[PBE0@PBE] Al2O3 (space group R-3), (11-20) surface, 4.8 Å film: E_vac − E_VBM = 8.73 eV
[DFT (PBE)] Ge6Si (space group #12), (0 0 1) slab, 9.2 Å film, hydrogen-capped: E_vac − E_VBM = 4.39 eV
[DFT (PBE)] In2O3 (space group #12), (1 0 0) slab, 5.8 Å film: E_vac − E_VBM = 6.26 eV [measured: In2O3 (Ia-3): ionisation energy 8.15 eV]
[DFT (PBE)] AgAlS2 (space group P3m1), (11-20) surface, 8.7 Å film: E_vac − E_VBM = 5.90 eV